First-principles data

[DFT-HSE06] corundum (Al2O3), Pt_Al center, charge +2, spin 1/2, about C1 symmetry, nucleus: O with 4 Al at 1.84 to 2.05 Å, 3.46 Å from the atom with the most spin: net p spin on the atom (in its PAW sphere) = 0.028 electrons
[DFT-HSE06] GaN, (In_Ga–Ca_Ga) defect complex, charge +1, spin 1, about Cs symmetry, nucleus: N with 4 Ga at 1.93 to 1.95 Å, 2.89 Å from the atom with the most spin, mean of 2 alike: net p spin on the atom (in its PAW sphere) = 0.050 electrons
[DFT-HSE06] HfSiO4 (space group I41/amd), F on O's site next to Y on Hf's site, charge -1, spin 1/2, about Cs symmetry, nucleus: O with 1 Si at 1.63 Å and 2 Hf at 2.10 to 2.16 Å, 1.63 Å from the atom with the most spin (remark: this charge is never the stable one): net p spin on the atom (in its PAW sphere) = 0.042 electrons
[DFT-HSE06] monoclinic HfO2 (space group P21/c), Tc on Hf's site, charge +1, spin 1, about C1 symmetry, nucleus: O with 1 Tc at 1.99 Å and 2 Hf at 2.09 Å, 1.99 Å from the atom with the most spin: net p spin on the atom (in its PAW sphere) = 0.016 electrons